Calculated properties

## calcium silver arsenide (CaAgAs) [P-62m, #189]
PBEsol results
highest zone-centre vibration of the computed cell: 238.3 cm⁻¹

## rock salt indium(III) nitride
PET-OMat-S (machine-learned potential) results
highest zone-centre vibration of the computed cell: 453.7 cm⁻¹

## InBiSTe2 [Cm, #8]
SevenNet-l3i5+D3(BJ) (machine-learned potential) results
highest zone-centre vibration of the computed cell: 176.9 cm⁻¹

## luzonite-type In0.25Ga0.75N
PET-OMat-S (machine-learned potential) results
highest zone-centre vibration of the computed cell: 628.2 cm⁻¹
energy of mixing from InN and GaN in the F-43m structure: 42.00 meV/atom

## MgZnO2 [P4/mmm]
PBEsol results
highest zone-centre vibration of the computed cell: 498.6 cm⁻¹
energy of mixing from ZnO and MgO in the Fm-3m structure: -8.220 meV/atom

## Al3InN4 [Pm-3m]
PBEsol results
highest zone-centre vibration of the computed cell: 736.1 cm⁻¹
energy of mixing from AlN and InN in the Fm-3m structure: 255.5 meV/atom

## SnGeBi2Sb2Te8 [P2, #3]
PET-OMat-S (machine-learned potential) results
highest zone-centre vibration of the computed cell: 148.9 cm⁻¹

## Sn4Pb4S4Te3Se [R3m, #160]
PBE results
highest zone-centre vibration of the computed cell: 167.9 cm⁻¹
energy of mixing from PbSnSSe and PbSnSTe in the R3m structure: 5.215 meV/atom

## Au3Mg2Zn [P-3m1]
SevenNet-l3i5 (machine-learned potential) results
highest zone-centre vibration of the computed cell: 243.7 cm⁻¹
energy of mixing from AuZn and AuMg in the Pm-3m structure: -9.471 meV/atom

## indium aluminum gallium oxide (In2AlGaO6) [Cm, #8]
SevenNet-0 (machine-learned potential) results
highest zone-centre vibration of the computed cell: 689.1 cm⁻¹
energy of mixing from InGaO3 and InAlO3 in the Cm structure: -4.748 meV/atom

## ordered Al0.5Ga0.5Sb [C222, #21]
SevenNet-0 (machine-learned potential) results
highest zone-centre vibration of the computed cell: 210.4 cm⁻¹

## Bi2Ag2TeSCl4 [Amm2, #38]
SevenNet-l3i5+D3(BJ) (machine-learned potential) results
highest zone-centre vibration of the computed cell: 317.8 cm⁻¹